Calculated properties

According to PBEsol, GaVC2 in Cm (+4.5% biaxial strain in the (001) plane) has a maximum distance from Ga to its first-shell neighbors of 2.115 angstrom and an out-of-plane strain normal to (001) of -4.268 %. At the r2SCAN+D3(BJ) level, ordered In0.75Ga0.25Te0.375Se0.625 in Pm (-1% biaxial strain parallel to (001)) shows a maximum distance from Ga to its first-shell neighbors of 2.649 angstrom and an out-of-plane strain normal to (001) of 0.702 %. According to r2SCAN+D3(BJ), GaB7N8 in Imm2 has a maximum distance from Ga to its first-shell neighbors of 1.656 angstrom. At the PBEsol level, Rh2O3(II)-type gallium oxide shows a maximum distance from Ga to its first-shell neighbors of 2.134 angstrom. At the PBE level, β-GaAlO3 (-3% [010] uniaxial strain) shows a maximum distance from Ga to its first-shell neighbors of 2.103 angstrom and a ⟨ε_⊥⟩ of 0.838 %. At the r2SCAN level, In2GaAlP4 in Cm (-1% biaxial strain in the (001) plane) shows a maximum distance from Ga to its first-shell neighbors of 2.384 angstrom and an out-of-plane strain normal to (001) of 0.821 %. At the r2SCAN level, ordered In0.8Ga0.2As in Imm2 shows a maximum distance from Ga to its first-shell neighbors of 2.521 angstrom. At the PBE level, ordered In0.5Ga0.25Al0.25As in Pm (+1% biaxial strain parallel to (001)) shows a maximum distance from Ga to its first-shell neighbors of 2.570 angstrom and an out-of-plane strain normal to (001) of -0.679 %.